Relaxed structures from a DFT study of AlH3(N(CH3)3) adsorbed on Al/Ni-terminated NiAl(110) precovered with 3.7 (Cp) per nm²

They can include metastable forms and reference structures, such as a clean host or a free molecule. Learned potentials proposed many of the starting structures, and made any amorphous part.

A slab (Al57C33H42NNi56), relaxed in rev-vdW-DF2 with the first 56 atoms held:
189
Lattice="14.112 0 0 -4.704 11.6418 0 0 0 27.5" pbc="T T F"
Ni 0 0 6
Ni 7.056 0 6
Al 4.704 0.832 6
Al 11.76 0.832 6
Ni 2.352 1.663 6
Ni 9.408 1.663 6
Al 0 2.495 6
Al 7.056 2.495 6
Ni 4.704 3.326 6
Ni 11.76 3.326 6
Al 2.352 4.158 6
Al 9.408 4.158 6
Ni 0 4.989 6
Ni 7.056 4.989 6
Al -2.352 5.821 6
Al 4.704 5.821 6
Ni 2.352 6.652 6
Ni 9.408 6.652 6
Al 0 7.484 6
Al 7.056 7.484 6
Ni -2.352 8.316 6
Ni 4.704 8.316 6
Al 2.352 9.147 6
Al 9.408 9.147 6
Ni 0 9.979 6
Ni 7.056 9.979 6
Al -2.352 10.81 6
Al 4.704 10.81 6
Ni 3.528 0 8.037
Ni 10.584 0 8.037
Al 1.176 0.832 8.037
Al 8.232 0.832 8.037
Ni 5.88 1.663 8.037
Ni 12.936 1.663 8.037
Al 3.528 2.495 8.037
Al 10.584 2.495 8.037
Ni 1.176 3.326 8.037
Ni 8.232 3.326 8.037
Al -1.176 4.158 8.037
Al 5.88 4.158 8.037
Ni 3.528 4.989 8.037
Ni 10.584 4.989 8.037
Al 1.176 5.821 8.037
Al 8.232 5.821 8.037
Ni -1.176 6.652 8.037
Ni 5.88 6.652 8.037
Al 3.528 7.484 8.037
Al 10.584 7.484 8.037
Ni 1.176 8.316 8.037
Ni 8.232 8.316 8.037
Al -1.176 9.147 8.037
Al 5.88 9.147 8.037
Ni -3.528 9.979 8.037
Ni 3.528 9.979 8.037
Al 1.176 10.81 8.037
Al 8.232 10.81 8.037
Al 11.784 0.833 10.023
Ni 9.405 1.649 10.047
Ni 2.336 1.667 10.042
Al 9.46 4.167 10.034
Ni 0.019 4.965 10.046
Al 0.013 7.47 9.995
Ni -2.315 8.317 10.026
Al 2.355 9.117 10.045
Al 9.441 9.153 10.015
Ni -0.032 9.944 10.04
Al -2.36 10.802 10.02
Al 4.722 0.803 10.062
Al 7.043 2.446 10.051
Al 0.032 2.489 10.069
Ni 4.709 3.315 10.1
Al 2.365 4.142 10.085
Ni 7.081 4.989 10.055
Al -2.349 5.815 10.055
Al 4.714 5.786 10.091
Ni 2.378 6.614 10.068
Ni 9.423 6.636 10.061
Al 7.064 7.47 10.058
Ni 7.085 9.985 10.079
Al 4.698 10.755 10.068
Ni 2.379 11.605 10.138
Ni 9.393 11.623 10.068
Ni 11.801 3.33 10.164
Ni 4.712 8.258 10.152
Ni 8.286 3.325 11.853
Ni -1.145 6.717 11.899
Ni 1.079 8.302 11.931
Ni 8.313 8.384 11.894
Ni -3.49 9.966 11.944
Ni -1.227 11.518 11.948
Ni 5.947 11.627 11.895
Ni 12.95 1.637 11.956
Ni 5.93 6.633 12.025
Ni 3.443 9.939 12.02
Al 1.198 0.766 12.147
Ni 5.898 1.618 12.074
Al 3.558 2.352 12.067
Al 10.598 2.43 12.125
Ni 1.241 3.246 12.145
Al 5.976 4.135 12.108
Ni 10.63 4.992 12.073
Al 1.134 5.88 12.087
Al 10.618 7.517 12.094
Al 1.094 10.767 12.129
Al 8.288 0.797 12.229
Al -1.088 4.195 12.166
Ni 3.547 4.89 12.151
Al 8.273 5.832 12.18
Al 3.508 7.443 12.202
Al 5.906 9.133 12.189
Al 8.263 10.834 12.53
Al -1.2 9.074 12.739
H 1.077 2.916 13.656
H 3.76 5.106 13.689
H 5.801 6.76 13.809
H 3.178 10.078 13.772
H 5.863 2.073 13.855
C 3.902 9.209 13.929
C 6.609 5.971 13.957
C 6.481 1.174 14.118
Al 2.212 4.295 14.089
C 11.27 4.804 14.207
H 8.409 2.262 14.347
C 10.343 3.724 14.263
H 5.692 10.47 14.329
C 11.069 2.506 14.431
H 9.273 3.865 14.37
C -1.52 4.234 14.372
H 11.04 5.84 14.439
H 8.31 7.373 14.429
C 5.23 9.49 14.438
H -3.622 9.943 14.376
C 7.876 1.329 14.493
C 12.449 2.831 14.495
H 5.303 4.227 14.503
H 7.874 9.465 14.483
H 10.652 1.523 14.629
C 6.258 4.732 14.62
H -0.634 4.821 14.621
C 7.856 6.393 14.574
H 2.421 7.64 14.58
C 3.439 8.031 14.619
H 13.238 2.101 14.656
H 1.352 5.493 14.732
C 8.325 10.44 14.705
C 5.963 0.102 14.902
C -1.284 9.119 14.898
C 9.756 10.522 14.93
H 0.226 11.404 14.885
H -1.574 10.176 14.954
H 3.016 1.492 15.095
H 0.965 9.25 15.108
C 0.05 8.709 15.32
H -3.269 8.141 15.408
C -2.182 8.104 15.446
C 8.149 0.389 15.513
H 4.488 2.446 15.454
C 5.51 8.551 15.458
C 7.213 4.458 15.611
C 8.181 5.482 15.594
C 4.434 7.663 15.553
C 7.727 11.291 15.72
C 3.482 2.191 15.806
C 2.282 11.28 15.75
H 0.84 2.33 15.922
N 2.66 3.422 15.908
H 6.663 11.402 15.915
H 9.095 0.27 16.039
C -0.045 7.517 16.007
C -4.111 11.42 15.951
C -1.425 7.146 16.09
H 6.414 8.52 16.065
H 4.38 6.828 16.245
H 7.211 3.594 16.275
H 9.042 5.557 16.256
H 1.574 0.033 16.35
C 13.441 0.242 16.45
H 4.333 4.645 16.383
H 0.791 6.95 16.415
C 1.348 3.089 16.526
H 2.193 10.467 16.469
H 0.732 3.996 16.582
H -1.811 6.256 16.589
H 3.571 1.706 16.793
C 3.345 4.401 16.791
H 2.735 5.311 16.855
H 13.298 0.94 17.276
H 1.511 2.687 17.54
H 3.465 3.968 17.798

A slab (Al56C30H30Ni56), relaxed in rev-vdW-DF2 with the first 56 atoms held:
172
Lattice="14.112 0 0 -4.704 11.6418 0 0 0 27.5" pbc="T T F"
Ni 0 0 6
Ni 7.056 0 6
Al 4.704 0.832 6
Al 11.76 0.832 6
Ni 2.352 1.663 6
Ni 9.408 1.663 6
Al 0 2.495 6
Al 7.056 2.495 6
Ni 4.704 3.326 6
Ni 11.76 3.326 6
Al 2.352 4.158 6
Al 9.408 4.158 6
Ni 0 4.989 6
Ni 7.056 4.989 6
Al -2.352 5.821 6
Al 4.704 5.821 6
Ni 2.352 6.652 6
Ni 9.408 6.652 6
Al 0 7.484 6
Al 7.056 7.484 6
Ni -2.352 8.316 6
Ni 4.704 8.316 6
Al 2.352 9.147 6
Al 9.408 9.147 6
Ni 0 9.979 6
Ni 7.056 9.979 6
Al -2.352 10.81 6
Al 4.704 10.81 6
Ni 3.528 0 8.037
Ni 10.584 0 8.037
Al 1.176 0.832 8.037
Al 8.232 0.832 8.037
Ni 5.88 1.663 8.037
Ni 12.936 1.663 8.037
Al 3.528 2.495 8.037
Al 10.584 2.495 8.037
Ni 1.176 3.326 8.037
Ni 8.232 3.326 8.037
Al -1.176 4.158 8.037
Al 5.88 4.158 8.037
Ni 3.528 4.989 8.037
Ni 10.584 4.989 8.037
Al 1.176 5.821 8.037
Al 8.232 5.821 8.037
Ni -1.176 6.652 8.037
Ni 5.88 6.652 8.037
Al 3.528 7.484 8.037
Al 10.584 7.484 8.037
Ni 1.176 8.316 8.037
Ni 8.232 8.316 8.037
Al -1.176 9.147 8.037
Al 5.88 9.147 8.037
Ni -3.528 9.979 8.037
Ni 3.528 9.979 8.037
Al 1.176 10.81 8.037
Al 8.232 10.81 8.037
Al 11.774 0.84 10.015
Ni 2.361 1.642 10.015
Al 0.025 2.493 10.038
Al 2.359 4.139 10.012
Al 9.45 4.165 10.043
Ni 0.015 4.989 10.031
Ni 2.355 6.632 10.025
Al 0.011 7.481 10.015
Al 7.05 7.458 10.04
Al 9.441 9.163 10.041
Al 4.728 0.817 10.056
Ni 9.39 1.649 10.056
Al 7.034 2.444 10.058
Ni 4.717 3.3 10.101
Ni 7.066 4.971 10.072
Al -2.354 5.825 10.051
Al 4.717 5.795 10.07
Ni 9.415 6.631 10.051
Ni 4.712 8.277 10.149
Ni -2.316 8.355 10.104
Al 2.362 9.125 10.057
Ni -0.025 9.952 10.065
Ni 7.073 9.977 10.064
Al -2.372 10.804 10.057
Al 4.693 10.761 10.071
Ni 2.375 11.605 10.142
Ni 9.408 11.637 10.082
Ni 11.787 3.341 10.154
Ni 10.628 0.01 11.895
Ni 12.954 1.687 11.929
Ni 1.218 3.329 11.95
Ni 8.254 3.313 11.859
Ni 3.478 4.921 11.939
Ni -1.126 6.675 11.899
Ni 1.13 8.276 11.943
Ni 8.256 8.314 11.88
Ni -1.187 11.601 11.922
Ni 5.898 6.645 12.009
Ni 3.476 9.925 12.048
Ni -3.513 9.996 12.039
Ni 5.855 1.629 12.075
Al 3.486 2.445 12.137
Al 10.592 2.446 12.139
Ni 10.635 4.995 12.078
Al 10.599 7.481 12.074
Al 1.128 10.777 12.147
Al 1.171 0.867 12.222
Al 5.915 4.143 12.185
Al -1.075 4.178 12.171
Al 1.195 5.811 12.169
Al 8.251 5.798 12.184
Al 3.506 7.419 12.195
Al 5.905 9.148 12.207
Al 8.27 0.799 12.251
Al 8.228 10.851 12.253
Al -1.156 9.078 12.557
H 5.758 6.839 13.767
H -3.42 9.691 13.828
H 3.304 10.095 13.828
H 5.793 2.076 13.898
C 6.409 5.919 13.923
C 4.022 9.228 13.987
C 6.404 1.164 14.114
C -4.056 10.591 14.05
C 11.149 4.833 14.214
C 10.351 3.649 14.295
H 8.353 2.208 14.372
H 9.272 3.684 14.397
C -1.59 4.414 14.393
H 4.738 4.512 14.428
H 8.148 9.471 14.431
H 5.843 10.472 14.401
C 7.808 1.277 14.481
C 11.207 2.527 14.482
C 12.544 3.014 14.534
C 5.808 4.726 14.49
H 10.795 5.829 14.474
H 8.293 6.981 14.522
C 5.352 9.503 14.508
H -0.763 5.091 14.598
C 7.692 6.071 14.569
H 2.549 7.645 14.618
C 8.708 10.4 14.551
C 1.18 0.094 14.742
H 2.21 0.444 14.683
H 10.899 1.501 14.674
H -0.682 2.405 14.68
C 3.56 8.045 14.672
C -1.198 9.11 14.739
H 1.056 9.082 14.811
H -1.402 10.182 14.828
C 5.871 0.089 14.884
H 0.122 11.434 14.89
C 0.123 8.591 15.067
C -2.137 8.184 15.365
H -3.216 8.325 15.427
C 8.063 0.316 15.488
C 6.685 4.227 15.483
C 7.818 5.048 15.537
C 5.63 8.547 15.51
C 8.472 11.382 15.537
C 4.546 7.66 15.601
C 0.209 0.545 15.653
C 2.183 11.23 15.721
C -0.02 7.408 15.765
H 9.013 0.163 15.998
C -1.418 7.172 15.97
H 6.497 3.361 16.116
H 0.79 6.768 16.119
H 6.537 8.501 16.112
H 7.563 11.478 16.131
H 8.652 4.933 16.228
H 0.336 1.374 16.347
H 4.483 6.804 16.271
H 2.074 10.41 16.429
H -1.839 6.334 16.524
